First-principles data

Task: estimate the r2SCAN meta-GGA result for a HfZn2/Ge(111) Schottky junction.
Answer: interfacial energy per unit area (γ_int) 0.43 J/m^2

Task: estimate the r2SCAN meta-GGA result for Al in place of Ga at the interface of Pt(311) on GaN(10-10) (0.67×10¹⁴ per cm²) (remark: an idealized interface; this method failed its lab check on Si and Ge).
Answer: energy of segregation to the interface from within GaN -0.06 eV and ΔSBH for electrons (doped − undoped) 0.01 eV

Q: What does r2SCAN+rVV10 give for a film of tetragonal Nb3Si(100) on tetragonal WO3(001) (remark: this method failed a lab check: work of separation)?
A: The work of separation W_sep is 2.56 J/m^2.

Q: What does r2SCAN with HSE06 band edges give for a PtGe2/Ge(110) Schottky junction?
A: The Schottky barrier to the conduction band is 0.74 eV and the Schottky barrier to the valence band is -0.08 eV.